First-principles data

* Cu₂GaAlSe₄ [I4̄]: derived from AMSET without the carriers' screening of phonons (r²SCAN's bands fitted to HSE06's, with spin-orbit coupling), and from the phonons' Boltzmann equation (r²SCAN+rVV10) figure of merit zT at 600 K and optimal electron doping, with κl scaled from its 300 K value 0.12
* BaMg₂P₂ [P3̄m1]: derived from AMSET without the carriers' screening of phonons (r²SCAN's bands fitted to HSE06's, with spin-orbit coupling), and from the phonons' Boltzmann equation (r²SCAN+rVV10) figure of merit zT at 600 K and optimal electron doping, with κl scaled from its 300 K value 0.234